cubic Y2O3 [Ia-3], Sr on Y's site, on the 8a site with 6 O neighbours at a mean 2.28 Å; HSE06; Sr off-site displacement, q = +1: 0.05 Å